First-principles data

Within r2SCAN meta-GGA, a (111) slab of CmPd3 (roughly 7 angstroms thick) (remark: not the ground state) is found to have a net magnetic moment of 1.8 μB per atom.